First-principles data

With DFT (PBEsol), we obtain for RaAg2 [I41/amd] an ωln of 6.7 meV and a λ⟨ω²⟩ of 17 meV².
Calculations on PtLaSi [P-6m2, #187] with DFT (PBEsol) yield an ωln of 10.7 meV, a λL (clean limit) of 68 nm, a clean-limit coherence length of 26 nm, a superconducting gap variation over the Fermi surface of 40 % and a λ⟨ω²⟩ of 254 meV².
Calculations on BiAuTi6 [Pm-3, #200] with DFT (PBEsol) yield an ωln of 20.0 meV, a λL (clean limit) of 79 nm, a clean-limit coherence length of 926 nm and a λ⟨ω²⟩ of 203 meV².
Calculations on InHgLi2 [Fm-3m, #225] with DFT (PBEsol) yield an ωln of 8.3 meV, a λL (clean limit) of 30 nm, a clean-limit coherence length of 695 nm, a superconducting gap variation over the Fermi surface of 24 % and a λ⟨ω²⟩ of 170 meV².
With DFT (PBEsol), we obtain for Bi2SrRa3 [Immm, #71] an ωln of 5.3 meV, a λL (clean limit) of 148 nm, a clean-limit coherence length of 666 nm and a λ⟨ω²⟩ of 19 meV².
Calculations on gamma-MoC [P-6m2] with DFT (PBEsol) yield an ωln of 45.6 meV and a λ⟨ω²⟩ of 554 meV².
Calculations on Ti2Os [Cmcm] with DFT (PBEsol) yield an ωln of 24.2 meV, a λL (clean limit) of 57 nm, a clean-limit coherence length of 523 nm, a superconducting gap variation over the Fermi surface of 156 % and a λ⟨ω²⟩ of 296 meV².
Calculations on MgIr2Al [Fm-3m] with DFT (PBEsol) yield an ωln of 17.3 meV and a λ⟨ω²⟩ of 65 meV².
With DFT (PBEsol), we obtain for MoScC2 [R-3m, #166] an ωln of 25.7 meV, a λL (clean limit) of 59 nm, a clean-limit coherence length of 22 nm, a superconducting gap variation over the Fermi surface of 47 % and a λ⟨ω²⟩ of 1563 meV².
Calculations on Li2PdP [F-43m] with DFT (PBEsol) yield an ωln of 13.5 meV, a λL (clean limit) of 44 nm, a clean-limit coherence length of 115 nm, a superconducting gap variation over the Fermi surface of 31 % and a λ⟨ω²⟩ of 339 meV².
Calculations on RaNa2 [P6_3/mmc, #194] with DFT (PBEsol) yield an ωln of 5.8 meV and a λ⟨ω²⟩ of 12 meV².
Calculations on Bi2ReZr6 [P-62m, #189] with DFT (PBEsol) yield an ωln of 9.6 meV, a λL (clean limit) of 130 nm, a clean-limit coherence length of 5 nm, a superconducting gap variation over the Fermi surface of 31 % and a λ⟨ω²⟩ of 270 meV².